Simulation summary

| Formula | Space group | Case | Theory | Electron affinity χ [eV] |
|---|---|---|---|---|
| orthorhombic TaLaO<sub>4</sub>(100) slab | - | top layer TaLaO4, then TaLaO4, from the bulk band edges | HSE | 1.88 |
| AgNaF<sub>4</sub>(100) slab | I4/mcm | top layer 2 F, then NaAg, from the bulk band edges | r²SCAN | 7.23 |
| Cd<sub>2</sub>CaP<sub>2</sub>(0001) slab | P-3m1 | top layer Cd, then P, from the bulk band edges | r²SCAN | 2.79 |
| Y2Co(SO4)2(TeO3)2 | P-1 | (001) surface, ending in half a plane of Co over O, from the bulk band edges | r²SCAN+U | 2.37 |
| CdCuAgGeSe<sub>4</sub>(103) slab | I-4 | top layer Ag, then Se, from the bulk band edges | r²SCAN+rVV10 | 5.05 |
| Ba<sub>2</sub>P<sub>7</sub>Cl(100) slab | P2<sub>1</sub>/m | top layer Cl, then Ba and 2 P, from the bulk band edges | HSE | 3.06 |
| Ta<sub>2</sub>MgBa<sub>3</sub>O<sub>9</sub>(01-12) slab | P-3m1 | top layer half a layer of O, then BaTaO, from the bulk band edges | HSE | 1.59 |
| alpha-SeO<sub>2</sub>(110) slab | - | top layer half a layer of O, then Se, from the bulk band edges | HSE | 3.32 |
| Tl<sub>3</sub>AsO<sub>4</sub>(11-20) slab | P6<sub>3</sub> | top layer Tl, then TlO, from the bulk band edges | HSE | 2.42 |
| Sn<sub>2</sub>H<sub>3</sub>CPO<sub>3</sub>Cl<sub>2</sub>(01-1) slab | P-1 | top layer H (out of SnH), then HC (out of HCOCl), Sn, H, O, half a layer of P<sub>2</sub>O<sub>2</sub>, OCl (out of HCOCl), Cl, Sn (out of SnH) and SnH, from the bulk band edges | HSE | 1.61 |
| Ag<sub>3</sub>CsSe<sub>2</sub>(001) slab | C2/m | top layer Cs, then Se, from the bulk band edges | r²SCAN+rVV10 | 2.02 |
| GaBe<sub>2</sub>CuSe<sub>4</sub>(110) slab | I-42m | top layer CuGaSe<sub>2</sub>, then Be<sub>2</sub>Se<sub>2</sub>, from the bulk band edges | HSE | 2.98 |
| Ba3SrS4 | P4/mmm | (001) surface, ending in BaS over SrS, from the bulk band edges | HSE | 1.59 |
| InRbS<sub>2</sub>(110) slab | C2/c | top layer In, then 2 S and S, from the bulk band edges | r²SCAN+rVV10 | 2.96 |
| SrZnNiF6 | P-31c | (10-11) surface, ending in F over SrF (out of SrF2) and Zn, from the bulk band edges | HSE | 1.55 |
| SnMgCu<sub>2</sub>Te<sub>4</sub>(110) slab | I-4 | top layer half a layer of Te, then Te and CuSn, from the bulk band edges | HSE | 4.53 |